First-principles data

According to SCAN, ZrAuIn intermetallic in F-43m, #216 has a formation energy per atom of -0.83 eV/atom.
At the r2SCAN+SOC level, TaMoInC in P-6m2 shows a formation energy per atom of -0.27 eV/atom.
According to LDA, BaMnSnSb in Cmcm (remark: doubtful: it includes the strain energy of another functional's geometry) has a formation energy per atom of -0.22 eV/atom.
According to PET-OMat-S (machine-learned potential), SrCaNI in P-3m1, #164 has a formation energy per atom of -1.20 eV/atom.
According to r²SCAN, Ta2WVP4 (tantalum tungsten vanadium phosphide) in P-6m2, #187 has a formation energy per atom of -0.83 eV/atom.
At the SevenNet-0 (machine-learned potential) level, Cd2MgZn3Te6 (cadmium magnesium zinc telluride) in P1, #1 shows a formation energy per atom of -0.56 eV/atom.
According to r2SCAN+D3(BJ)-ATM, TaPdIn in Cmcm has a formation energy per atom of -0.21 eV/atom.
According to N12, Sn2Pb3Si3 (tin lead silicide) in Amm2, #38 has a formation energy per atom of 0.42 eV/atom.
According to HSE06, Cd4MgHgSe5Te in Cm, #8 has a formation energy per atom of -0.75 eV/atom.
According to vdW-DF2, KHSe in I4mm, #107 has a formation energy per atom of -0.81 eV/atom. As measured, KHSe (R-3m) has a formation enthalpy of -35.9 kcal/mol (298 K).
At the r²SCAN level, TiZr4 in I4/m shows a formation energy per atom of 0.08 eV/atom.
According to r²SCAN, Au3NbS3Te in R3m, #160 has a formation energy per atom of -0.41 eV/atom.
At the rVV10 level, SrZn2Ge2 (strontium zinc germanide) in C2/m, #12 (remark: doubtful: it includes the strain energy of another functional's geometry) shows a formation energy per atom of -0.34 eV/atom.
According to r2SCAN+D3(BJ), CaSnO3 (calcium tin oxide) in R-3, #148 has a formation energy per atom of -2.55 eV/atom.
According to r²SCAN, ordered Cs0.5Li0.5I in P4/nmm, #129 has a formation energy per atom of -1.70 eV/atom.
According to HSE06, RbMnSe2 in I-4m2 has a formation energy per atom of -0.89 eV/atom.